1. BaBiSnF<sub>7</sub> [P2<sub>1</sub>2<sub>1</sub>2<sub>1</sub>]: r2SCAN energy of formation -3.0 eV/atom